We ran PBEsol, harmonic on SrInPbH (P3m1) (element: Sr) and found that its lowest zone-centre optic phonon frequency in PBEsol (negative values denote imaginary modes) is 88 cm⁻¹, its highest Γ-point phonon frequency without LO-TO splitting (PBEsol) is 1086 cm⁻¹, its PBEsol frequency of the softest cell-doubling mode (negative values denote imaginary modes) is 24 cm⁻¹, its PBEsol frequency of the most unstable phonon mode (negative, or 0 if no mode is unstable) is 0 cm⁻¹, its PBEsol highest phonon frequency ω_max is 1168 cm⁻¹ and its PBEsol mean phonon frequency ⟨ω⟩ is 242 cm⁻¹. When K2NaP (Cmcm, #63) (element: Na) is calculated with PBEsol, harmonic, the lowest zone-centre optic phonon frequency in PBEsol (negative values denote imaginary modes) is 54 cm⁻¹, the highest Γ-point phonon frequency without LO-TO splitting (PBEsol) is 292 cm⁻¹, the PBEsol frequency of the softest cell-doubling mode (negative values denote imaginary modes) is 37 cm⁻¹, the PBEsol frequency of the most unstable phonon mode (negative, or 0 if no mode is unstable) is 0 cm⁻¹, the PBEsol highest phonon frequency ω_max is 302 cm⁻¹ and the PBEsol mean phonon frequency ⟨ω⟩ is 118 cm⁻¹.